r²SCAN run on 3C-SiC (space group F-43m) doped with 3.0×10²¹ cm⁻³ Tl occupying 6.25% of the C sites, periodic dopants in the neutral charge state, lattice vectors of the r2SCAN-relaxed undoped host, spin-orbit effects omitted (remark: not checked against measurements; the valence band edge is ill-defined) finished: calculated mean position of the second-lowest majority-spin-channel impurity band within the gap with respect to the valence-band top = 1.54 eV, calculated bottom of the second-lowest in-gap impurity band in the majority-spin channel, referenced to the valence band maximum = 1.10 eV, calculated upper band edge of the second-lowest majority-spin defect band in the gap, relative to the valence band top = 1.99 eV, fractional occupancy of the second-lowest impurity band in the band gap, majority spin = 83 %, Tl-projected weight of the second-lowest majority-spin impurity band within the bandgap = 30 %, fraction of the second-lowest majority-spin in-gap impurity band localized on the neighbors of Tl = 24 %